Simulation summary

Si:Al (Fd-3m, [Al] = 2.3×10²⁰ cm⁻³, 0.463% of Si sites), periodic array of neutral dopants, at the undoped r2SCAN lattice, no spin-orbit coupling by TASK on r2SCAN geometries (remark: not checked against measurements) => E_VBM − EF 0.125 eV, distance of the Fermi level below the bottom of the conduction band 1.114 eV